{"formula": "SiC", "sg": "No. 187", "xc": "DFT-r2SCAN", "remark": "doubtful: it includes the strain energy of another functional's geometry", "total energy with respect to the P63mc structure [meV atom⁻¹]": 1463}